DFT results

Crystal, Symmetry, System, Method, Remark, Result, experimental value
LuFeNO, P4/mmm, -, HSEsol, -, elastic constant C44 69.51 GPa; largest local magnetic moment (spin contribution) 3.537 Bohr magnetons; ν (Hill average) 0.274; polycrystalline longitudinal elastic wave velocity vl 5.857 km s⁻¹; vt (polycrystal) 3.266 km s⁻¹; Debye temperature (elastic) 475.9 K, -
CoFe2Se4, C2/m, -, PBEsol, -, magnetization M 0.4 μ_B/atom, -
thallium nickel selenide Tl₂Ni₃Se₄, #69, -, HSE06, -, a-axis lattice constant 6.051 Å; b 10.49 Å; c 13.29 Å; volumetric mass density 7.096 g/cc; ⟨dNN⟩ 2.585 Å; minimum first-shell distance around Tl 3.514 Å, -
Ti2CoAg, I4/mmm, -, PET-OMat-S (machine-learned potential), -, bulk modulus B0 116 GPa, -
LaMgAl₄ intermetallic, #216, -, HSE06, -, calculated bandgap 0.0 eV, -
strontium gold zinc arsenide SrAuZnAs₂, #119, -, PBEsol, -, ΔEf -0.5 eV atom⁻¹, -
CClF3, Cmc21, at 6 GPa, MACE-MPA-0+D3(BJ) (machine-learned potential), -, average volume per atom 13 Å3/atom, -
Na₂Ba₂UO₂S₄, #2, +3.6% uniaxial strain along [001], DD-r²SCANH, -, calculated lowest direct bandgap 3.344 eV, -
Li3NbO4, I-42m, on the lattice of Li3VO4, HSE06, -, calculated bandgap 7.1 eV, -
Heusler TaCo₂Al, -, -2% biaxial strain in the (110) plane, EAM (force field), -, strain energy 7.300 meV atom⁻¹; mean in-plane stress (negative in compression) -4.553 GPa, -
Ir₄AgCu intermetallic, #38, "+2.4% uniaxial strain along [010], other dimensions held", LDA, -, mean density of states in a window of roughly ±0.2 eV centred on EF 1.296 states/eV per atom, -
La₃Ru₂Ga₃ intermetallic, #12, -, MS-PBEl, -, calculated bandgap 0.0 eV, -
Cd₂InSbO₆, #146, -, optPBE-vdW, -, conduction-band effective mass 0.14 m0, -
gamma-TeO₂, #19, +2% uniaxial strain along [001], DSH+SOC, -, calculated bandgap 5.1 eV, unstrained TeO2 (amorphous): optical gap 3.44 eV
CoPtNi4, C2/m, -, r2SCAN, doubtful: it includes the strain energy of another functional's geometry, ΔEf -0.1 eV atom⁻¹, -
RuAuCd2In2, P4/mmm, -, r2SCAN, -, average volume per atom 22 Å3/atom, -
ruthenium zirconium niobium nitride RuZrNbN₂, #160, -, SG4, -, average volume per atom 12 Å3/atom, -
Y₅CoLi₄ intermetallic, #123, -, r2SCAN, -, volumetric mass density 3.582 g/cc; ⟨dNN⟩ 3.144 Å; a-axis lattice constant 3.581 Å; c 19.20 Å; mean radius of the first coordination shell around the lithium site 3.346 Å, -
Mg₄PdHg₂ intermetallic, #166, on the lattice of Mg4PdZn2, r2SCAN, -, bulk modulus B0 92 GPa, -
uranium cadmium oxide UCdO₄, #65, "+2.4% uniaxial strain along [001], other dimensions held", HISS, -, calculated lowest direct bandgap 4.799 eV, -
RuNi₅ intermetallic, #65, -, PET-OMat-S (machine-learned potential), -, Voigt–Reuss–Hill shear modulus 90.67 GPa; aggregate Young's modulus Y (VRH) 235.2 GPa; ν (Hill average) 0.297; polycrystalline longitudinal elastic wave velocity vl 5.705 km s⁻¹; vt (polycrystal) 3.066 km s⁻¹; Debye temperature (elastic) 453.9 K, -
copper manganese selenide CuMn₂Se₄, #12, -, r2SCAN, -, magnetization M 1.0 μ_B/atom, -
niobium tungsten boride NbWB₂, #38, -, PBEsol, -, ΔEf -0.7 eV atom⁻¹, -
Ti₂NiZn₅ intermetallic, #139, +1% biaxial strain in the (110) plane, r2SCAN, -, mean density of states in a window of roughly ±0.2 eV centred on EF 0.645 states/eV per atom; strain energy 1.035 meV atom⁻¹; mean in-plane stress (negative in compression) 1.258 GPa, -